We ran r2SCAN+U on Tl2MnCl6 (I-4) and found that its average volume per atom is 28.2 Å³ per atom.

When intermetallic SrCa₂CdPb₂ (P3̄m1, no. 164) is calculated with DFT-r2SCAN, the average volume per atom is 30.5 Å³ per atom.

When MgNbVB₆ (magnesium niobium vanadium boride) (P6̄m2, no. 187) is calculated with DFT-r2SCAN, the average volume per atom is 8.7 Å³ per atom.

When Na2WTcO6 (R3) is calculated with r2SCAN+rVV10, the average volume per atom is 12.3 Å³ per atom.